Computed values

We ran r2SCAN meta-GGA on Hg2Zn3S2Te3 (Imm2) (+2% uniaxial strain parallel to [100]) and found that its energy relative to the unstrained cell is 1.963 meV/atom and its uniaxial stress, positive in tension is 1.147 GPa. We ran MACE-MPA-0+D3(BJ) (machine-learned potential) on potassium lithium iodide (K2Li3I5) (C2/m) (+3.6% shear deformation between [001] and [010]) and found that its energy relative to the unstrained cell is 1.068 meV/atom and its shear stress is 0.288 GPa. When CaMgAu2 intermetallic (P4/mmm) (+3.6% shear deformation between [100] and [001]) is calculated with PET-MAD-S 1.6 (machine-learned potential), the energy relative to the unstrained cell is 2.619 meV/atom and the shear stress is 1.133 GPa. We ran DFT (PBEsol) on In3AlAs2Sb2 (Pmm2) (+1% uniaxial strain parallel to [010]) and found that its energy relative to the unstrained cell is 0.632 meV/atom and its uniaxial stress, positive in tension is 0.677 GPa. We ran MACE-MPA-0 (machine-learned potential) on AuGeTe4 (C2/m) (-1.2% biaxial strain in the (010) plane) and found that its energy relative to the unstrained cell is 1.841 meV/atom and its mean in-plane stress, positive in tension is -0.285 GPa. We ran DFT (PBEsol) on B2NP (I-42d) (+1% uniaxial strain parallel to [100]) and found that its energy relative to the unstrained cell is 1.130 meV/atom and its uniaxial stress, positive in tension is 4.454 GPa. When BeAg2GeS4 (I-4) (+2.25% shear strain between [110] and [001]) is calculated with mBEEF, the energy relative to the unstrained cell is 0.894 meV/atom and the shear stress is 0.700 GPa. We ran DFT (PBEsol) on YScInN3 (I4mm) (+0.8% biaxial strain in the (001) plane) and found that its energy relative to the unstrained cell is 1.424 meV/atom and its mean in-plane stress, positive in tension is 2.390 GPa. When MgO2 (Pa-3) (-3% biaxial strain in the (001) plane) is calculated with r²SCAN+rVV10, the energy relative to the unstrained cell is 18.66 meV/atom and the mean in-plane stress, positive in tension is -10.76 GPa. When chalcopyrite-type CuPN2 (-2.4% uniaxial strain parallel to [001]) is calculated with DFT-LDA, the energy relative to the unstrained cell is 3.886 meV/atom and the uniaxial stress, positive in tension is -5.423 GPa. We ran r2SCAN meta-GGA on magnesium sesquicarbide (Pnnm) (+6.75% shear deformation between [001] and [010]) and found that its energy relative to the unstrained cell is 4.892 meV/atom and its shear stress is 1.863 GPa. We ran r2SCAN meta-GGA on B2AsSb (P-4m2) (-0.75% uniaxial strain parallel to [001]) and found that its energy relative to the unstrained cell is 0.611 meV/atom and its uniaxial stress, positive in tension is -1.595 GPa. When rock-salt zinc oxide (Fm-3m) (+1% uniaxial strain parallel to [001]) is calculated with rigid-ion Morse (force field), the energy relative to the unstrained cell is 0.687 meV/atom and the uniaxial stress, positive in tension is 2.374 GPa. When thortveitite-type indium disilicate (-2.4% strain along the [010] axis, no transverse cell relaxation) is calculated with PET-OMAD-S (machine-learned potential), the energy relative to the unstrained cell is 4.674 meV/atom and the uniaxial stress, positive in tension is -5.269 GPa. We ran r2SCAN meta-GGA on GeO2 (Ima2) (+2% uniaxial strain along [100]) and found that its energy relative to the unstrained cell is 1.238 meV/atom and its uniaxial stress, positive in tension is 1.103 GPa. When rhombohedral potassium niobate (R3m) (+2% (11-20) biaxial strain, out-of-plane dimension fixed) is calculated with r²SCAN+D3(BJ), the energy relative to the unstrained cell is 9.113 meV/atom and the mean in-plane stress, positive in tension is 5.277 GPa. When AgCu2I4 (P-42m) (+1.2% biaxial strain in the (001) plane) is calculated with HSE06 hybrid DFT, the energy relative to the unstrained cell is 0.294 meV/atom and the mean in-plane stress, positive in tension is 0.215 GPa. When calcium mercury fluoride (Ca2HgF6) (Immm) (-1.2% (001) biaxial strain) is calculated with PET-MAD-S 1.6 (machine-learned potential), the energy relative to the unstrained cell is 1.801 meV/atom and the mean in-plane stress, positive in tension is -1.709 GPa. We ran Stillinger-Weber (force field) on Cd5ZnSSe5 (R3) (-0.5% (0001) biaxial strain) and found that its energy relative to the unstrained cell is 0.491 meV/atom and its mean in-plane stress, positive in tension is -0.599 GPa. When cadmium mercury zinc selenide (Cd2Hg2ZnSe5) (R3m) (+2.4% (10-10) biaxial strain) is calculated with BEEF-vdW, the energy relative to the unstrained cell is 6.012 meV/atom and the mean in-plane stress, positive in tension is 1.422 GPa. When hexagonal-diamond germanium (+1.2% (11-20) biaxial strain) is calculated with r2SCAN meta-GGA, the energy relative to the unstrained cell is 3.477 meV/atom and the mean in-plane stress, positive in tension is 1.925 GPa. When InAl3P3As (Pmm2) (+1.5% (001) biaxial strain, out-of-plane dimension fixed) is calculated with TM, the energy relative to the unstrained cell is 5.472 meV/atom and the mean in-plane stress, positive in tension is 2.598 GPa. We ran WC on tantalum niobium arsenide (TaNbAs4) (Cm) (+3% strain along the [001] axis, no transverse cell relaxation) and found that its energy relative to the unstrained cell is 12.78 meV/atom and its uniaxial stress, positive in tension is 7.611 GPa. When strontium magnesium antimonide (Sr2MgSb2) (Cmc2_1) (-0.8% uniaxial strain parallel to [001]) is calculated with PET-MAD-S 1.6 (machine-learned potential), the energy relative to the unstrained cell is 0.185 meV/atom and the uniaxial stress, positive in tension is -0.212 GPa. When RhSn2 intermetallic (Fm-3m) (-2% (001) biaxial strain) is calculated with PET-MAD-S 1.6 (machine-learned potential), the energy relative to the unstrained cell is 7.242 meV/atom and the mean in-plane stress, positive in tension is -2.752 GPa. When Ru2CoAl4 intermetallic (R-3m) (+1% uniaxial strain parallel to [11-20]) is calculated with PET-OMat-S (machine-learned potential), the energy relative to the unstrained cell is 0.829 meV/atom and the uniaxial stress, positive in tension is 1.847 GPa. When rubidium niobium selenide (RbNbSe3) (Cmc2_1) (+2% (001) biaxial strain) is calculated with SevenNet-l3i5 (machine-learned potential), the energy relative to the unstrained cell is 1.655 meV/atom and the mean in-plane stress, positive in tension is 0.424 GPa. When ZnInAsSe (R3m) (-1% (0001) biaxial strain) is calculated with r2SCAN meta-GGA, the energy relative to the unstrained cell is 1.966 meV/atom and the mean in-plane stress, positive in tension is -1.261 GPa. We ran PET-MAD-S 1.6 (machine-learned potential) on beta-magnesium pyrovanadate (-1% (010) biaxial strain) and found that its energy relative to the unstrained cell is 1.345 meV/atom and its mean in-plane stress, positive in tension is -1.771 GPa. When 1T-hafnium diselenide (-1% uniaxial strain parallel to [0001]) is calculated with r²SCAN+rVV10, the energy relative to the unstrained cell is 0.330 meV/atom and the uniaxial stress, positive in tension is -0.390 GPa. When GaAl3BP5 (R3m) (+2% (0001) biaxial strain) is calculated with PET-OMat-S+D3(BJ) (machine-learned potential), the energy relative to the unstrained cell is 8.823 meV/atom and the mean in-plane stress, positive in tension is 3.739 GPa. When indium aluminum oxide (InAlO3) (R3m) (+1% uniaxial strain parallel to [11-20]) is calculated with r²SCAN+rVV10, the energy relative to the unstrained cell is 0.683 meV/atom and the uniaxial stress, positive in tension is 2.128 GPa.